First-principles data

Calculations on electrons in Ba2TiS4 (P21/m) with r²SCAN with spin–orbit coupling yield a largest ratio of power factor to scattering time at 300 K of 7.9 ×10¹⁰ W/(m K² s), a largest ratio of power factor to scattering time at 600 K of 12 ×10¹⁰ W/(m K² s) and a largest ratio of power factor to scattering time at 900 K of 14 ×10¹⁰ W/(m K² s).

With HSE06 with spin–orbit coupling, we obtain for electrons in RbCu2Br3 (Cmcm) a largest ratio of power factor to scattering time at 300 K of 2.3 ×10¹⁰ W/(m K² s), a largest ratio of power factor to scattering time at 600 K of 6.4 ×10¹⁰ W/(m K² s) and a largest ratio of power factor to scattering time at 900 K of 11 ×10¹⁰ W/(m K² s).

With HSE06 with spin–orbit coupling, we obtain for valence-band holes in rhombohedral MgAl₁₀O₁₆ (R3m) a largest ratio of power factor to scattering time at 300 K of 11 ×10¹⁰ W/(m K² s), a largest ratio of power factor to scattering time at 600 K of 10 ×10¹⁰ W/(m K² s) and a largest ratio of power factor to scattering time at 900 K of 11 ×10¹⁰ W/(m K² s).

Calculations on valence-band holes in monoclinic Li₅GaS₄ (P2₁/m) with HSE06 with spin–orbit coupling yield a maximum power factor divided by relaxation time at 600 K with a Seebeck coefficient magnitude of at least 100 μV/K of 15 ×10¹⁰ W/(m K² s).

Calculations on n-type carriers in tetragonal Sc₂Rh₅SiB₂ (P4/mbm) with r²SCAN with spin–orbit coupling (remark: The undoped crystal's own electrons and holes change the coefficient by 10 μV/K or more up to 10²¹ per cm³ at 300 K, up to 10²¹ at 600 K and up to 10²¹ at 900 K, and the second set's often at heavier doping and lower temperature too. Those values hang on the overlap, and on giving electrons and holes the same relaxation time. r2SCAN can close a real gap. HSE06 gives these bands no gap) yield a largest ratio of power factor to scattering time at 300 K of 2.3 ×10¹⁰ W/(m K² s), a largest ratio of power factor to scattering time at 600 K of 9.6 ×10¹⁰ W/(m K² s) and a largest ratio of power factor to scattering time at 900 K of 20 ×10¹⁰ W/(m K² s).

With HSE06 with spin–orbit coupling, we obtain for holes in Mg3BN3 (P4/mmm) a largest ratio of power factor to scattering time at 300 K of 43 ×10¹⁰ W/(m K² s), a largest ratio of power factor to scattering time at 600 K of 95 ×10¹⁰ W/(m K² s) and a largest ratio of power factor to scattering time at 900 K of 130 ×10¹⁰ W/(m K² s).

With r²SCAN with spin–orbit coupling, we obtain for n-type carriers in monoclinic NaSr₂IO₆ (P2₁/c) a largest ratio of power factor to scattering time at 300 K of 3.2 ×10¹⁰ W/(m K² s), a largest ratio of power factor to scattering time at 600 K of 8.5 ×10¹⁰ W/(m K² s) and a largest ratio of power factor to scattering time at 900 K of 15 ×10¹⁰ W/(m K² s).

Calculations on holes in SnSe3 (P21/m) with HSE06 with spin–orbit coupling yield a largest ratio of power factor to scattering time at 300 K of 3.4 ×10¹⁰ W/(m K² s), a largest ratio of power factor to scattering time at 600 K of 9.3 ×10¹⁰ W/(m K² s) and a largest ratio of power factor to scattering time at 900 K of 13 ×10¹⁰ W/(m K² s).

With r²SCAN with spin–orbit coupling, we obtain for n-type carriers in orthorhombic ZrOF₂ (Pca2₁) a largest ratio of power factor to scattering time at 300 K of 21 ×10¹⁰ W/(m K² s), a largest ratio of power factor to scattering time at 600 K of 29 ×10¹⁰ W/(m K² s) and a largest ratio of power factor to scattering time at 900 K of 30 ×10¹⁰ W/(m K² s).

With HSE06 with spin–orbit coupling, we obtain for valence-band holes in tetragonal Al₂BiAs (I4̄2d) a maximum power factor divided by relaxation time at 300 K with a Seebeck coefficient magnitude of at least 100 μV/K of 5.5 ×10¹⁰ W/(m K² s).

Calculations on n-type carriers in tetragonal Mg₆CdZnO₈ (P4/mmm) with r²SCAN with spin–orbit coupling yield a largest ratio of power factor to scattering time at 300 K of 2.4 ×10¹⁰ W/(m K² s), a largest ratio of power factor to scattering time at 600 K of 6.6 ×10¹⁰ W/(m K² s) and a largest ratio of power factor to scattering time at 900 K of 12 ×10¹⁰ W/(m K² s).

With HSE06 with spin–orbit coupling, we obtain for electrons in HgBeTe2 (Cm) a largest ratio of power factor to scattering time at 300 K of 13 ×10¹⁰ W/(m K² s), a largest ratio of power factor to scattering time at 600 K of 39 ×10¹⁰ W/(m K² s) and a largest ratio of power factor to scattering time at 900 K of 67 ×10¹⁰ W/(m K² s).

Calculations on n-type carriers in kesterite Cu₂ZnSiSe₄ with HSE06 with spin–orbit coupling yield a largest ratio of power factor to scattering time at 300 K of 3.4 ×10¹⁰ W/(m K² s), a largest ratio of power factor to scattering time at 600 K of 12 ×10¹⁰ W/(m K² s) and a largest ratio of power factor to scattering time at 900 K of 24 ×10¹⁰ W/(m K² s).

With r²SCAN with spin–orbit coupling, we obtain for n-type carriers in tetragonal La₅AgSe₈ (I4̄) a maximum power factor divided by relaxation time at 300 K with a Seebeck coefficient magnitude of at least 100 μV/K of 3.4 ×10¹⁰ W/(m K² s) and a maximum power factor divided by relaxation time at 600 K with a Seebeck coefficient magnitude of at least 100 μV/K of 10 ×10¹⁰ W/(m K² s).

With HSE06 with spin–orbit coupling, we obtain for valence-band holes in rhombohedral Ba₂LaSbO₆ (R3̄) a largest ratio of power factor to scattering time at 300 K of 24 ×10¹⁰ W/(m K² s), a largest ratio of power factor to scattering time at 600 K of 27 ×10¹⁰ W/(m K² s) and a largest ratio of power factor to scattering time at 900 K of 32 ×10¹⁰ W/(m K² s).

Calculations on valence-band holes in triclinic SrLa₅F₁₇ (P1) with r²SCAN with spin–orbit coupling yield a largest ratio of power factor to scattering time at 300 K of 7.5 ×10¹⁰ W/(m K² s), a largest ratio of power factor to scattering time at 600 K of 10 ×10¹⁰ W/(m K² s) and a largest ratio of power factor to scattering time at 900 K of 9.8 ×10¹⁰ W/(m K² s).

With HSE06 with spin–orbit coupling, we obtain for valence-band holes in monoclinic IrSiS (P2₁/c) a maximum power factor divided by relaxation time at 300 K with a Seebeck coefficient magnitude of at least 100 μV/K of 18 ×10¹⁰ W/(m K² s).

With HSE06 with spin–orbit coupling, we obtain for n-type carriers in tetragonal Cu₂BeSnSe₄ (I4̄) a largest ratio of power factor to scattering time at 300 K of 4.9 ×10¹⁰ W/(m K² s), a largest ratio of power factor to scattering time at 600 K of 15 ×10¹⁰ W/(m K² s) and a largest ratio of power factor to scattering time at 900 K of 26 ×10¹⁰ W/(m K² s).

Calculations on n-type carriers in trigonal SrMg₂Bi₂ (P3̄m1) with HSE06 with spin–orbit coupling yield a largest ratio of power factor to scattering time at 300 K of 16 ×10¹⁰ W/(m K² s), a largest ratio of power factor to scattering time at 600 K of 48 ×10¹⁰ W/(m K² s) and a largest ratio of power factor to scattering time at 900 K of 83 ×10¹⁰ W/(m K² s).

With r²SCAN with spin–orbit coupling, we obtain for n-type carriers in orthorhombic Ba₂ZnAs₂ (Ibam) (remark: The undoped crystal's own electrons and holes change the coefficient by 10 μV/K or more up to 10¹⁹ per cm³ at 900 K, and the second set's often at heavier doping and lower temperature too. Those values hang on the gap, and on giving electrons and holes the same relaxation time. r2SCAN usually makes a gap too narrow. HSE06 gives these bands a gap of 1.11 eV) a largest ratio of power factor to scattering time at 300 K of 9.8 ×10¹⁰ W/(m K² s), a largest ratio of power factor to scattering time at 600 K of 33 ×10¹⁰ W/(m K² s) and a largest ratio of power factor to scattering time at 900 K of 58 ×10¹⁰ W/(m K² s).

Calculations on holes in HgBeS2 (I-42d) with HSE06 with spin–orbit coupling yield a maximum power factor divided by relaxation time at 300 K with a Seebeck coefficient magnitude of at least 100 μV/K of 16 ×10¹⁰ W/(m K² s).

Calculations on valence-band holes in rhombohedral SrLaAsTe (R3m) with HSE06 with spin–orbit coupling yield a largest ratio of power factor to scattering time at 300 K of 4.4 ×10¹⁰ W/(m K² s), a largest ratio of power factor to scattering time at 600 K of 13 ×10¹⁰ W/(m K² s) and a largest ratio of power factor to scattering time at 900 K of 28 ×10¹⁰ W/(m K² s).

Calculations on electrons in Cu2SiS3 (Cmc21) with r²SCAN with spin–orbit coupling yield a largest ratio of power factor to scattering time at 300 K of 13 ×10¹⁰ W/(m K² s), a largest ratio of power factor to scattering time at 600 K of 32 ×10¹⁰ W/(m K² s) and a largest ratio of power factor to scattering time at 900 K of 47 ×10¹⁰ W/(m K² s).

With r²SCAN with spin–orbit coupling, we obtain for valence-band holes in benitoite-type KMgP₃O₉ a largest ratio of power factor to scattering time at 300 K of 12 ×10¹⁰ W/(m K² s), a largest ratio of power factor to scattering time at 600 K of 19 ×10¹⁰ W/(m K² s) and a largest ratio of power factor to scattering time at 900 K of 22 ×10¹⁰ W/(m K² s).